Relaxed structures from a DFT study of cleavage through a sheet of interstitial H in the (100) plane of Mo (Im-3m); 2.52 H per nm² or 1 per 4 primitive cells of the plane, neutral cell, cut between atomic planes 1.58 Å apart

They can include metastable forms, forms that only their symmetry keeps from distorting, and reference structures, such as a clean host or a free molecule. Many lattices were held, and may come from another functional. Learned potentials proposed many of the starting structures, and made any amorphous part.

A slab (1 H and 40 Mo atoms), relaxed in r2SCAN with the first 8 atoms held:
41
Lattice="6.3028 0 0 0 6.3028 0 0 0 26.7" pbc="T T F"
Mo 1.576 1.576 12.553
Mo 4.727 1.576 12.553
Mo 1.576 4.727 12.553
Mo 4.727 4.727 12.553
Mo 0 0 14.128
Mo 3.151 0 14.128
Mo 0 3.151 14.128
Mo 3.151 3.151 14.128
Mo 1.401 1.41 6.366
Mo 4.903 1.743 6.365
Mo 4.552 4.562 6.364
Mo 1.751 4.9 6.365
Mo 3.161 0.013 7.796
Mo 3.143 3.145 7.794
Mo 0.008 3.166 7.795
Mo 6.295 6.296 7.796
Mo 1.574 1.578 9.412
Mo 4.731 1.582 9.409
Mo 1.579 4.732 9.409
Mo 4.724 4.73 9.412
Mo 3.153 0.002 10.962
Mo 6.3 0.003 10.959
Mo 0.002 3.153 10.961
Mo 3.148 3.154 10.96
Mo 1.577 1.576 15.723
Mo 4.726 1.577 15.718
Mo 1.572 4.724 15.718
Mo 4.725 4.731 15.724
Mo 0 0.001 17.273
Mo 3.149 0.003 17.272
Mo 3.147 3.15 17.271
Mo 6.302 3.153 17.277
Mo 1.559 1.589 18.871
Mo 4.738 1.562 18.886
Mo 1.587 4.716 18.887
Mo 4.714 4.733 18.875
Mo 3.01 0.145 20.312
Mo 3.331 2.942 20.337
Mo 6.105 3.351 20.319
Mo 0.206 6.123 20.34
H 1.619 1.434 20.923

A slab (1 H and 40 Mo atoms), relaxed in r2SCAN with the first 8 atoms held:
41
Lattice="6.3028 0 0 0 6.3028 0 0 0 26.7" pbc="T T F"
Mo 1.576 1.576 12.553
Mo 4.727 1.576 12.553
Mo 1.576 4.728 12.553
Mo 4.727 4.728 12.553
Mo 0 0.001 14.128
Mo 3.151 0.001 14.128
Mo 0 3.152 14.128
Mo 3.151 3.152 14.128
Mo 1.405 1.402 6.366
Mo 4.898 1.751 6.366
Mo 4.554 4.557 6.366
Mo 1.749 4.899 6.366
Mo 3.161 0.011 7.797
Mo 3.142 3.142 7.797
Mo 0.012 3.163 7.795
Mo 6.291 6.293 7.795
Mo 1.572 1.574 9.411
Mo 4.731 1.579 9.411
Mo 1.579 4.731 9.411
Mo 4.724 4.724 9.411
Mo 3.15 0 10.962
Mo 6.302 0.002 10.96
Mo 0.001 3.151 10.96
Mo 3.153 3.153 10.962
Mo 1.576 1.578 15.723
Mo 4.727 1.575 15.723
Mo 1.577 4.729 15.717
Mo 4.726 4.727 15.717
Mo 3.148 0.009 17.257
Mo 3.155 3.144 17.257
Mo 0.009 3.155 17.281
Mo 6.294 6.301 17.281
Mo 1.59 1.57 18.907
Mo 4.713 1.583 18.907
Mo 4.703 4.701 18.869
Mo 1.6 4.755 18.869
H 0 1.576 20.067
Mo 3.31 0.14 20.312
Mo 2.993 3.013 20.312
Mo 0.208 3.426 20.371
Mo 6.095 6.03 20.371

A slab (1 H and 40 Mo atoms), relaxed in r2SCAN with the first 8 atoms held:
41
Lattice="6.3028 0 0 0 6.3028 0 0 0 26.7" pbc="T T F"
Mo 1.575 1.576 12.553
Mo 4.727 1.576 12.553
Mo 1.575 4.727 12.553
Mo 4.727 4.727 12.553
Mo 0 0 14.128
Mo 3.151 0 14.128
Mo 0 3.151 14.128
Mo 3.151 3.151 14.128
Mo 1.399 1.404 6.363
Mo 4.902 1.748 6.362
Mo 4.55 4.558 6.364
Mo 1.752 4.896 6.364
Mo 3.161 0.011 7.793
Mo 3.141 3.14 7.794
Mo 0.009 3.161 7.795
Mo 6.293 6.293 7.795
Mo 1.572 1.573 9.409
Mo 4.73 1.579 9.409
Mo 1.578 4.73 9.409
Mo 4.724 4.724 9.409
Mo 3.15 0 10.961
Mo 6.301 0 10.96
Mo 0.001 3.151 10.96
Mo 3.152 3.151 10.961
Mo 1.577 1.576 15.721
Mo 4.725 1.576 15.721
Mo 1.574 4.726 15.719
Mo 4.728 4.728 15.719
Mo 3.152 0.004 17.272
Mo 6.3 0.002 17.276
Mo 0.002 3.149 17.276
Mo 3.15 3.147 17.272
Mo 1.56 1.555 18.888
Mo 4.741 1.597 18.888
Mo 1.588 4.722 18.867
Mo 4.715 4.732 18.868
Mo 3.335 0.222 20.325
Mo 2.969 2.929 20.325
Mo 0.105 3.432 20.38
Mo 6.199 6.022 20.38
H 0.007 4.727 21.796

A periodic cell of the crystal with a sheet of the guest (Mo40H), relaxed in r2SCAN with its height free:
{"group": "P-4m2", "cell": {"a": 6.303, "c": 15.814}, "sites": [["H", "1d", 0, 0, 0.5], ["Mo", "4j", 0, 0.2499, 0.1507], ["Mo", "4j", 0, 0.2499, 0.7519], ["Mo", "4j", 0, 0.25, 0.9512], ["Mo", "4j", 0, 0.2516, 0.35], ["Mo", "4j", 0, 0.2583, 0.5537], ["Mo", "4k", 0.25, 0.5, 0.049], ["Mo", "4k", 0.2502, 0.5, 0.8496], ["Mo", "4k", 0.2502, 0.5, 0.2484], ["Mo", "4k", 0.2508, 0.5, 0.4487], ["Mo", "4k", 0.2512, 0.5, 0.6505]]}
